Computed values

compound, space group, case, method, remark, result, lab value
SiSeS, "Pccm, #49", -, r²SCAN+D3(BJ), -, configurational energy relative to the ordered Pbcm structure containing 33% unlike pairs 6.293 meV/atom, -
Pd6FeMg, "I4mm, #107", -, PET-OMat-S (machine-learned potential), -, ΔHf -0.29 eV atom⁻¹, -
Hf2FeIr3, Cmmm, "+1.5% uniaxial strain along [001], other dimensions held", PBEsol+DMFT, -, maximum PM-phase persistent d-shell moment 1.835 μB; largest instantaneous d-shell magnetic moment 2.333 μB, -
Ba2IrNiO6, Fm-3m, -, LDA, -, magnetic moment per atom 0.45 μB/atom, -
BaSr3Cd4Bi4S2, Amm2, -, SevenNet-l3i5 (machine-learned potential), -, ΔHf -0.62 eV atom⁻¹, -
mu-Co6Nb7, -, under 16 GPa, BEEF-vdW, -, calculated bandgap energy 0.00 eV, -
Ga2NbTa2, "P4/mbm, #127", -, BLYP, doubtful: it includes the strain energy of another functional's geometry, ΔHf -0.11 eV atom⁻¹, -
2H-barium nickelate, "P63/mmc, #194", under biaxial strain of +1% in the (0001) plane, r²SCAN, -, effective mass of electrons 1.55 m_e, -
Cu4AgDy, "F-43m, #216", -, PBEsol, "doubtful: the run may have ended in a false, metastable or unconverged electronic or spin state", magnetic moment per atom 0.80 μB/atom, "saturation moment per atom 1.47 μB (AuBe5 type, polycrystal, 4.2 K, extrapolated to infinite field, Faraday magnetization)"
Ni8RhW2, "C2/m, #12", -, PBEsol, -, D(E) averaged from about 0.4 eV below to about 0.4 eV above EF 0.966 states/eV per atom, -
Al2Co3Mn, "Cmmm, #65", under 8 GPa, r²SCAN, -, magnetic moment per atom 0.71 μB/atom, -
Nb2Se5, "Pmmn, #59", -, HISS, -, calculated minimum direct energy gap 1.511 eV, -
HfSn3S6Se2, P3m1, -, r²SCAN+D3(BJ), -, effective mass of electrons 0.48 m_e, -
MoPt3Cu2, P4/mmm, "+1% biaxial strain in the (001) plane, other dimensions held", EAM (force field), -, strain energy 3.520 meV/atom; mean in-plane stress σ∥ (positive = tensile) 4.021 GPa, -
hexagonal lanthanum oxide, -, shear strain of +3.6% between the [0001] and [1-100] directions, PBEsol, -, strain energy 4.252 meV/atom; shear stress component 2.387 GPa, -
Fe7Ge, "Fm-3m, #225", -, SCAN+rVV10, -, magnetic moment per atom 2.37 μB/atom, -